Simulation summary

Task: estimate the mTASK result for tetragonal Ba2YAgO4 (P4/mmm) (at 5 gigapascals).
Answer: calculated band gap E_g 3.7 eV

Task: estimate the PET-MAD-S 1.6 (machine-learned potential) result for rhombohedral Ti3Nb2V2N7 (R3m) (remark: without LO-TO splitting).
Answer: ω_max(Γ) 616 cm-1

Task: estimate the r2SCAN meta-GGA result for monoclinic CaIn2SiO6 (Cc) ((001) biaxial strain, ε = -1.2%).
Answer: average volume per atom 13 Å^3/atom

Q: What does DSH give for monoclinic Bi2AlS4Cl (C2/m)?
A: The calculated smallest valence-to-conduction band gap at the same k-point is 2.853 eV.

Task: estimate the r2SCAN meta-GGA result for CoPt6Fe5 (Cmmm) (at 10 GPa).
Answer: magnetization M 1.6 μ_B/atom

Q: What does HSE06 hybrid DFT give for tetragonal TiAu2Al (P4/mmm)?
A: The average volume per atom is 17 Å^3/atom.

Q: What does DFT-LDA give for tetragonal ordered CdSe0.5Te0.5 (P4/nmm) (remark: doubtful: it includes the strain energy of another functional's geometry)?
A: The formation energy is -0.3 eV per atom.

Task: estimate the SOGGA11 result for monoclinic ZrTi2WC4 (C2/m).
Answer: formation energy -0.9 eV per atom